First-principles data

* Hf₅N₄Ti₂Zr [P1, triclinic], F(N) center (next to 3 Hf, 2 Ti and 1 Zr), site fraction 1/12: HSE06 D(E) averaged from about 0.4 eV below to about 0.4 eV above E_F 0.331 states/eV per atom
* η-Cu₃OTi₃, F(O) center, site fraction 1/4: PBEsol (remark: doubtful: the average over energy may be far from the value at the Fermi level itself, and can even change the other way) D(E) averaged from about 0.4 eV below to about 0.4 eV above E_F 0.934 states/eV per atom
* InSnSr₂ [P2₁/m, monoclinic]: r²SCAN D(E) averaged from about 0.4 eV below to about 0.4 eV above E_F 0.489 states/eV per atom
* Co₃FeMnNiPd₂ [C2/m, monoclinic]: HSE06 D(E) averaged from about 0.4 eV below to about 0.4 eV above E_F 0.228 states/eV per atom, spin polarization near the Fermi level -22.60 %, highest spin moment of any atom 4.030 μB
* Bi₂CoHf₄Zr₂ [Amm2, orthorhombic]: r2SCAN+rVV10 D(E) averaged from about 0.4 eV below to about 0.4 eV above E_F 0.699 states/eV per atom
* Cu₇Ni [P2/m, monoclinic], V(Ni)⁰ center, 32-atom supercell: N12 D(E) averaged from about 0.4 eV below to about 0.4 eV above E_F 0.385 states/eV per atom
* InPt₄Sr₂Zn₃ [P4̄m2, tetragonal], V(Sr)⁰ center, 30-atom supercell: OFR2 D(E) averaged from about 0.4 eV below to about 0.4 eV above E_F 0.325 states/eV per atom
* Co2CuAl2 [R-3m], neutral Al vacancy, 35-atom cell: r²SCAN D(E) averaged from about 0.4 eV below to about 0.4 eV above E_F 0.616 states/eV per atom, spin polarization near the Fermi level -41.30 %, total spin moment per cell 20.93 μB, highest spin moment of any atom 1.726 μB
* GeNiZr₄ [I422, tetragonal], As(Ge) center, site fraction 1/4: PBEsol D(E) averaged from about 0.4 eV below to about 0.4 eV above E_F 1.072 states/eV per atom
* BaInMgPt₂ [I4̄m2, tetragonal], Cd(In) center, site fraction 1/5: PBEsol D(E) averaged from about 0.4 eV below to about 0.4 eV above E_F 0.458 states/eV per atom
* AuMg₂Rh [P4/mmm, tetragonal], Zn(Au) center, site fraction 1/8: HSE06 D(E) averaged from about 0.4 eV below to about 0.4 eV above E_F 0.243 states/eV per atom
* Cu5Au3In [Imm2]: r²SCAN D(E) averaged from about 0.4 eV below to about 0.4 eV above E_F 0.298 states/eV per atom, formation energy referenced to the I4/mmm phases of Cu₈In and Au₈In -26.55 meV/atom
* Al₂Hf₆Ru [P6̄2m, hexagonal], Ru(Al)⁰ center, 27-atom supercell: r²SCAN D(E) averaged from about 0.4 eV below to about 0.4 eV above E_F 0.917 states/eV per atom
* Ca₃Cu₃Zn₈ [C2/m, monoclinic], Mg(Zn) center (5-fold site), site fraction 1/16: HSE06 D(E) averaged from about 0.4 eV below to about 0.4 eV above E_F 0.364 states/eV per atom
* MoV₂ [Fd3̄m, cubic], neutral antisite vanadium on the molybdenum sublattice, 24-atom supercell: r²SCAN D(E) averaged from about 0.4 eV below to about 0.4 eV above E_F 0.652 states/eV per atom
* Au₁₅Pt [P6̄m2, hexagonal], Pt(Au)⁰ center (site 5 of 5), 32-atom supercell: r²SCAN D(E) averaged from about 0.4 eV below to about 0.4 eV above E_F 0.324 states/eV per atom
* Nb₂PtRh₅ [P4/mmm, tetragonal], dopants far apart: HSE06 (remark: doubtful: the average over energy may be far from the value at the Fermi level itself, and can even change the other way) D(E) averaged from about 0.4 eV below to about 0.4 eV above E_F 0.447 states/eV per atom
* B20 PtAl [P213], Bi substituting for Pt, 1 in 16: r²SCAN D(E) averaged from about 0.4 eV below to about 0.4 eV above E_F 0.229 states/eV per atom
* CuRh₂Si [Fm3̄m, cubic], Ru(Rh) center, site fraction 1/16: r2SCAN+SOC D(E) averaged from about 0.4 eV below to about 0.4 eV above E_F 0.501 states/eV per atom
* ε-Fe, Co(Fe) center, site fraction 1/36: PBEsol (remark: doubtful: it relaxed to a cell whose proportions differ from the given one's by over 8%) D(E) averaged from about 0.4 eV below to about 0.4 eV above E_F 1.250 states/eV per atom, spin polarization near the Fermi level 0.50 %, total spin moment per cell 0.609 μB, highest spin moment of any atom 0.714 μB
* 4H-Ag [P63/mmc], Na substituting for Ag (site 1 of 2), 1 in 36: PBEsol D(E) averaged from about 0.4 eV below to about 0.4 eV above E_F 0.282 states/eV per atom
* Ca2Pd4Ga3Sb [P-4m2], neutral Ga vacancy (4-fold site), 30-atom cell: r²SCAN D(E) averaged from about 0.4 eV below to about 0.4 eV above E_F 0.446 states/eV per atom
* Au₂BaMg₂ [I4/mmm, tetragonal], V(Mg)⁰ center, 25-atom supercell: PBEsol D(E) averaged from about 0.4 eV below to about 0.4 eV above E_F 0.492 states/eV per atom
* HfNbTi3C5 [R3m], Ta substituting for Ti (site 3 of 3), 1 in 12: PBEsol D(E) averaged from about 0.4 eV below to about 0.4 eV above E_F 0.240 states/eV per atom